Computed values

compound  system  functional  remark  intrinsic-atomic-orbital (IAO) charge of Ga (ground state) [e]
SiO$_2$ on (1$\bar{1}$00)-oriented GaN  Ga atom (bonded to 1 O at 1.84 Å, 2 N at 2.00 to 2.03 Å and 1 Ga at 2.61 Å; 1.8 Å from the defect's centre; 0.8 Å into the GaN from the interface) at an N vacancy (charge -1; 0.6 Å into the GaN from the interface) in a stack  DFT-HSE06  one small model of the interface  0.68
Al$_2$SiO$_5$ on (0001)-oriented GaN  Ga atom (bonded to 3 N at 1.91 to 1.93 Å and 1 S at 2.23 Å; bonded to the added S; 1.7 Å into the GaN from the interface at the N face (000-1) of GaN) at an N dangling bond (backed by three Ga) with S in place of the N (charge +1; spin moment 1 μB; 0.6 Å into the GaN from the interface at the N face (000-1) of GaN) in a stack  DFT-HSE06  one small model of the interface; its carriers may lie in a trap of the stack's own  0.75